DFT results

rock-salt TiC by r²SCAN (remark: without LO-TO splitting) => top zone-centre optical mode 512 cm⁻¹
L12 Co3Ta by optB86b-vdW => density of states within about 0.2 eV of the Fermi energy 0.953 states/eV per atom, mean Fermi speed 2.599 10⁵ m/s